Q: What does r²SCAN give for Ca6O5F [C2/m]?
A: The atomic volume is 13.8 Å^3/atom.

Task: estimate the r²SCAN+rVV10 result for Au2AcRbSb2 [P-3m1, no. 164].
Answer: density of states at the Fermi energy including spin-orbit interaction 0.14 per eV per atom

Task: estimate the r²SCAN result for GaZn2AuBa [Imm2, no. 44].
Answer: imaginary part of the dielectric constant due to interband transitions at 0.5 eV 57, imaginary part of the dielectric constant due to interband transitions at 0.75 eV 39, imaginary part of the dielectric constant due to interband transitions at 1 eV 50, imaginary part of the dielectric constant due to interband transitions at 1.25 eV 33, imaginary part of the dielectric constant due to interband transitions at 1.5 eV 26 and imaginary part of the dielectric constant due to interband transitions at 2 eV 16

Q: What does r²SCAN+rVV10 give for C20H20N2NiO10 [P-1]?
A: The total magnetic moment per atom is 0.04 Bohr magnetons per atom.

Task: estimate the r²SCAN+rVV10 result for UHg3F6 [P-31m, no. 162].
Answer: imaginary part of the dielectric constant due to interband transitions at 0.5 eV 0.36, imaginary part of the dielectric constant due to interband transitions at 0.75 eV 0.14, imaginary part of the dielectric constant due to interband transitions at 1 eV 0.28, imaginary part of the dielectric constant due to interband transitions at 1.25 eV 1.1, imaginary part of the dielectric constant due to interband transitions at 1.5 eV 1.2 and imaginary part of the dielectric constant due to interband transitions at 2 eV 0.65

Task: estimate the r²SCAN result for TaPd9In2 [P4/mmm].
Answer: calculated band gap with SOC 0.00 eV

Q: What does r²SCAN give for Zr3As2 [Pnma]?
A: The DOS(EF) is 0.52 per eV per atom.

Q: What does r²SCAN give for In4Rh5Ta [P4/mmm, no. 123]?
A: The imaginary part of the dielectric constant due to interband transitions at 0.5 eV is 71, the imaginary part of the dielectric constant due to interband transitions at 0.75 eV is 37, the imaginary part of the dielectric constant due to interband transitions at 1 eV is 23, the imaginary part of the dielectric constant due to interband transitions at 1.25 eV is 19, the imaginary part of the dielectric constant due to interband transitions at 1.5 eV is 18 and the imaginary part of the dielectric constant due to interband transitions at 2 eV is 16.

Q: What does r²SCAN give for Cu3Pd5 [Cmmm, no. 65]?
A: The ΔHf is -0.08 eV/atom.

Q: What does r²SCAN give for CsTc2F11 [Ibam]?
A: The atomic volume is 18.4 Å^3/atom.

Q: What does r²SCAN+rVV10 shifted to the HSE06 gap give for C7H10ClN [Pca2_1, no. 29]?
A: The static refractive index n(0) is 1.74, the ε∞ is 3.02, the real refractive index (589 nm) is 1.77, the static electronic birefringence is 0.149, the birefringence at 589 nm is 0.166 and the νd is 29.

Q: What does r²SCAN+U give for RbLaCu2F8 [I422]?
A: The total magnetic moment per atom is 0.00 Bohr magnetons per atom.